Simulation summary

Q: What does rVV10 give for the Pd-Fe-Co-Ag compound Pd₆FeCoAg₄ in I4/mmm (remark: not the ground state)?
A: The electronic density of states near the Fermi level (within about 0.4 eV) is 0.674 states/eV per atom, the degree of spin polarisation around EF is -43.14 % and the largest single-site spin moment (m_max) is 3.079 Bohr magnetons.

Task: estimate the HSE result for hafnium gallium arsenide (HfGaAs) in P4/nmm (remark: doubtful: it includes the strain energy of another functional's geometry).
Answer: enthalpy of formation -0.64 eV per atom

Q: What does PET-OMat-S (machine-learned potential) give for the V-Fe compound V₂Fe in Fmmm?
A: The enthalpy of formation is -0.08 eV per atom.

Task: estimate the optPBE-vdW result for HfZrN2 in P63/mmc.
Answer: electronic density of states near the Fermi level (within about 0.2 eV) 0.092 states/eV per atom

Q: What does r²SCAN give for Ga2AlB2P5 in R3m (on the lattice of Ga2AlB2As5) (remark: without LO-TO splitting)?
A: The maximum zone-center phonon frequency (no LO-TO splitting) is 688 1/cm.

Q: What does TASK give for yttrium indium aluminum nitride (YIn₂AlN₄) in Cmmm (lattice parameters set to ScIn₂AlN₄ values)?
A: The theoretical band gap is 1.85 eV.

Task: estimate the EAM (force field) result for Ti3Mo in Immm (remark: without LO-TO splitting).
Answer: maximum zone-center phonon frequency (no LO-TO splitting) 310 1/cm

Q: What does GGA-PBEsol give for the W-Ir-Co compound W₂IrCo in P4/mmm?
A: The Debye characteristic temperature from elastic data is 420.1 K.